Calculated properties

According to r2SCAN+rVV10, an MFM capacitor at 0 V (ferroelectric: Pca21 Hf0.5Zr0.5O2 (111), both electrodes: Pt (111)) (6 cation planes thick, ordered alloy, fcc Pt strained to fit the film, abrupt single-domain model, polarization counted from cubic fluorite, polarized from bottom to top, with one O vacancy in the outermost layer at the bottom interface, one per 45 Å², neutral cell, planes counted from the interface that the polarization points away from) (remark: not checked against measurements; an electrode reconstructed) has a density of states at the Fermi level in cation plane 1 of 0.037 per eV per cation, a density of states at the Fermi level in cation plane 2 of 0.0023 per eV per cation, a density of states at the Fermi level in cation plane 3 of 0.00013 per eV per cation, a density of states at the Fermi level in cation plane 4 of 0.00015 per eV per cation, a density of states at the Fermi level in cation plane 5 of 0.0024 per eV per cation and a density of states at the Fermi level in cation plane 6 of 0.042 per eV per cation.
At the r2SCAN+rVV10 level, a shorted capacitor of polar (Pca21) Hf0.5Zr0.5O2 (111) between Ru(0001) electrodes (6 cation planes thick, ordered alloy, hcp Ru strained to fit the film, abrupt single-domain model, polarization counted from cubic fluorite, polarized from bottom to top, with one added H atom just under cation plane 2 from the bottom (by its place in the cubic fluorite), one per 45 Å², neutral cell, planes counted from the interface that the polarization points away from) (remark: not checked against measurements) shows a density of states at the Fermi level in cation plane 1 of 0.085 per eV per cation, a density of states at the Fermi level in cation plane 2 of 0.0040 per eV per cation, a density of states at the Fermi level in cation plane 3 of 0.00020 per eV per cation, a density of states at the Fermi level in cation plane 4 of 0.00037 per eV per cation, a density of states at the Fermi level in cation plane 5 of 0.0068 per eV per cation and a density of states at the Fermi level in cation plane 6 of 0.13 per eV per cation.